## VO₂(B)
r2SCAN meta-GGA results
enthalpy of formation: -2.7 eV atom⁻¹
experiment: V2O4 (P21/c): formation enthalpy -342 kcal/mol, or -2.47 eV/atom (298 K)

## half-Heusler MgCuBi
r2SCAN meta-GGA results
enthalpy of formation: -0.2 eV atom⁻¹